Relaxed structures from a DFT study of the reaction TiBr4* → TiBr3* + Br* on Al-terminated γ-TiAl(110) precovered with 3.7 CH3CH(CH2)CH3 per nm²

They can include metastable forms and reference structures, such as a clean host or a free molecule. Learned potentials proposed many of the starting structures, and made any amorphous part.

A slab (Al48C20H45Ti36), relaxed in rev-vdW-DF2 with the first 48 atoms held:
149
Lattice="12.1905 0 0 -4.0635 11.2331 0 0 0 27.5" pbc="T T F"
Al 0 1.404 6
Al 4.064 1.404 6
Al 8.127 1.404 6
Al 0 4.212 6
Al 4.064 4.212 6
Al 8.127 4.212 6
Al 0 7.021 6
Al 4.064 7.021 6
Al 8.127 7.021 6
Al 0 9.829 6
Al 4.064 9.829 6
Al 8.127 9.829 6
Ti 2.032 0 7.404
Ti 6.095 0 7.404
Ti 10.159 0 7.404
Ti 2.032 2.808 7.404
Ti 6.095 2.808 7.404
Ti 10.159 2.808 7.404
Ti -2.032 5.617 7.404
Ti 2.032 5.617 7.404
Ti 6.095 5.617 7.404
Ti -2.032 8.425 7.404
Ti 2.032 8.425 7.404
Ti 6.095 8.425 7.404
Al 0 1.404 8.808
Al 4.064 1.404 8.808
Al 8.127 1.404 8.808
Al 0 4.212 8.808
Al 4.064 4.212 8.808
Al 8.127 4.212 8.808
Al 0 7.021 8.808
Al 4.064 7.021 8.808
Al 8.127 7.021 8.808
Al 0 9.829 8.808
Al 4.064 9.829 8.808
Al 8.127 9.829 8.808
Ti 2.032 0 10.212
Ti 6.095 0 10.212
Ti 10.159 0 10.212
Ti 2.032 2.808 10.212
Ti 6.095 2.808 10.212
Ti 10.159 2.808 10.212
Ti -2.032 5.617 10.212
Ti 2.032 5.617 10.212
Ti 6.095 5.617 10.212
Ti -2.032 8.425 10.212
Ti 2.032 8.425 10.212
Ti 6.095 8.425 10.212
Al 0.008 1.406 11.607
Al 0.007 4.211 11.632
Al 4.062 4.218 11.608
Al 8.122 4.197 11.58
Al -0.004 7.043 11.607
Al 4.067 7.03 11.631
Al 8.129 7.009 11.625
Al -0.003 9.827 11.636
Al 4.065 9.823 11.631
Al 8.123 9.841 11.633
Al 4.064 1.401 11.663
Al 8.124 1.397 11.66
Ti 2.025 2.825 13.017
Ti 10.171 2.803 12.998
Ti -2.007 5.604 12.956
Ti 2.023 5.635 13.037
Ti 6.091 5.61 12.999
Ti 6.147 8.43 13.05
Ti -2.036 11.228 13.036
Ti 6.101 11.225 13.013
Ti 6.09 2.797 13.063
Ti -2.107 8.442 13.059
Ti 2.035 8.433 13.052
Ti 2.027 11.226 13.104
Al 8.147 4.177 14.246
Al 0.015 1.427 14.3
Al 4.048 4.254 14.302
Al -0.057 7.064 14.305
Al 4.096 7.037 14.358
Al -0.032 9.81 14.357
Al 4.108 9.808 14.352
Al 8.097 6.951 14.627
Al 4.208 1.401 14.736
Al -0.009 4.205 14.668
Al 7.942 1.389 14.798
Al 8.236 9.86 14.751
H 8.75 5.084 16.412
H 5.718 5.363 16.437
H 9.841 1.238 16.468
C 8.409 6.142 16.498
C 8.808 1.6 16.631
C 3.602 1.802 16.619
H 3.2 2.832 16.575
C -0.252 4.693 16.626
H -0.218 5.802 16.669
H 6.701 9.482 16.677
C 7.688 9.982 16.699
H 2.726 1.162 16.819
H 8.91 2.693 16.785
H 9.339 6.663 16.802
H -1.296 4.429 16.886
H 7.468 11.049 16.904
H 0.502 2.048 17.018
H -1.737 9.992 17.014
H 3.483 10.336 16.983
H 1.24 10.92 17.226
H 1.74 4.207 17.315
H 5.557 2.188 17.426
H 6.632 4.158 17.37
C 6.232 5.188 17.395
C 7.356 6.196 17.617
H 6.9 7.203 17.639
C 0.699 4.122 17.684
H 8.697 8.347 17.658
H 5.122 10.266 17.685
C 4.621 1.7 17.76
C 4.112 10.678 17.824
C 8.228 0.97 17.904
C 0.389 2.649 17.938
C 8.524 9.414 17.851
H 7.202 1.346 18.029
C -2.3 10.07 17.96
C 4.925 0.241 18.101
H 5.486 5.24 18.203
H -2.399 11.14 18.206
H -0.65 2.537 18.285
H -0.049 10.973 18.451
H 1.057 2.217 18.698
H 3.693 10.236 18.742
H 3.892 3.488 18.796
H 0.862 5.976 18.833
H -1.699 9.597 18.753
H 5.673 0.16 18.903
C 4.149 2.441 19.018
C 0.608 4.917 18.993
H 8.455 4.923 18.996
C 8.018 5.936 18.979
H 10.048 1.026 19.108
C 9.014 1.402 19.149
H 9.054 2.499 19.234
H 8.828 6.652 19.182
H 6.799 9.036 19.156
C 7.78 9.535 19.188
H 3.253 1.956 19.44
H -0.416 4.873 19.399
H 7.607 10.596 19.433
H 4.929 2.438 19.797
H 1.293 4.512 19.756
H 7.285 6.003 19.799
H 8.362 9.091 20.012
H 8.55 1.006 20.068
